Calculated properties

We ran optPBE-vdW on Y₂ZnAl₆ [#12] and found that its volume is 19.5 Å³ per atom.

We ran DFT (r2SCAN) on Sn₃Ge₈C [#156] and found that its volume is 24.0 Å³ per atom.

When BiSF [#156] is calculated with rVV10, the volume is 21.0 Å³ per atom.

We ran PET-OMAD-S (machine-learned potential) on ordered In₀.₅Ga₀.₅S [#31] and found that its volume is 21.5 Å³ per atom.